DFT results

gaseous InFBr2, name: dibromofluoroindium by r2SCAN-D4//ωB97X-D3(BJ) (remark: not checked against measurements) => vertical ionization energy 10.66 eV, adiabatic ionization energy 10.43 eV, vertical electron affinity 1.31 eV, adiabatic electron affinity 2.53 eV, anion vertical detachment energy 3.40 eV